r2SCAN+rVV10 gives the etch step (*O)3Si(SH) + HF(g) + H2O(g) → (*O)3SiF + H2O(g) + H2S(g) (HF replacing SH, with H2O as the proton's relay) on α-cristobalite SiO2(101) at a single-silanol coverage of 4.9 groups/nm² (lateral cell size: 1.63 nm²) a slab HOMO energy vs. vacuum after reaction, with any gas-phase product removed of -7.97 eV, a position of the slab's lowest empty electronic level after the step and loss of any gaseous product (vacuum level set to zero) of -1.42 eV and a change in outward dipole moment per cell after the reaction step and removal of any gaseous product, relative to the surface before the step of 0.22 e Å.